HISS run on Hf₂Ta₅C₇ (R-3m, #166), B_C center (site 4 of 4), 14.3% B doping finished: density of states within about 0.4 eV of the Fermi level = 0.202 states/eV per atom
SG4 run on LaNi₂Ga (R-3m, #166) finished: density of states within about 0.4 eV of the Fermi level = 0.710 states/eV per atom
DFT-LDA run on WCr₄Al (F-43m, #216), Mn_Cr center, substitution level 1/16 finished: density of states within about 0.4 eV of the Fermi level = 0.792 states/eV per atom
HSE06 hybrid DFT run on LaPd₈In₂ (P-1, #2), Ni_Pd center (site 4 of 4), substitution level 1/24 finished: density of states within about 0.4 eV of the Fermi level = 0.309 states/eV per atom
DFT-LDA run on Zr₅AlSb₃ (P6₃/mcm, #193), Sb_Al⁰ center, 36-atom host supercell finished: density of states within about 0.4 eV of the Fermi level = 0.488 states/eV per atom
r2SCAN meta-GGA run on A15 trichromium silicide, Pd_Cr center, substitution level 1/24 finished: density of states within about 0.4 eV of the Fermi level = 0.728 states/eV per atom
r²SCAN+rVV10 run on HfIrAl5 (P4/mmm), neutral Hf-on-Ir antisite, 56-atom cell finished: density of states within about 0.4 eV of the Fermi level = 0.347 states/eV per atom
r2SCAN meta-GGA run on Ta23TiAl6C18 (P31m) finished: density of states within about 0.4 eV of the Fermi level = 0.294 states/eV per atom